Calculations on a Ga atom (bonded to 3 C, and to 3 W of the surface) of intact adsorbed GaEt3 on bare W(110) surface (surface coverage 0.88 nm⁻²) with PBEsol ΔSCF on r²SCAN+rVV10 geometries (remark: its lab check passed, but had no case like this; its calibration, in a metal, may not carry over; at best metastable, as a reacted form is lower) yield an E_B(Ga 2p3/2) (E_F = 0, calibrated to one experimental line) of 1115.93 eV.
With HSE06 ΔSCF on r²SCAN+rVV10 geometries, we obtain for a Ga atom (in C4H12GaN2; bonded to 2 N, and to 2 O of the surface) of the adsorbed product of the step O-H* + Ga(NMe2)3 → O-Ga(NMe2)2* + HNMe2 on hydroxylated wz-ZnO(0001) (5.6 μ-OH nm⁻²) (surface coverage 0.92 nm⁻²) (remark: its lab check passed, but had no case like this; the slab has an unscreened polarization field; the slab's own field lowers the top's lines by roughly 0.2 eV against the substrate's; its calibration, in a metal, may not carry over; the product may have lower forms) a BE(Ga 2p3/2) relative to E_vac of the surface prior to adsorption (single-line experimental calibration) of 1119.64 eV.